DFT results

Within r2SCAN+SOC, L12 GaFe3 in Pm-3m is found to have a magnetization M of 1.79 μ_B/atom.

Within r2SCAN, chromium diarsenide in Pnn2 (at p = 2.5 GPa) is found to have a magnetization M of 0.00 μ_B/atom.